Simulation summary

rSCAN run on Sr2SnTiO6 (P4/mmm), on the lattice of Ba2SnTiO6 finished: theoretical direct band gap = 2.506 eV